Calculated properties

Calculations on BeNaKGeCl$_{6}$ in #146 ((0001) in-plane biaxial strain of -2%) with r²SCAN+D3(BJ) yield a calculated band-gap energy of 4.7 eV.

With r2SCAN, we obtain for MgTiCdGa in Pmmm a calculated band-gap energy of 0.0 eV.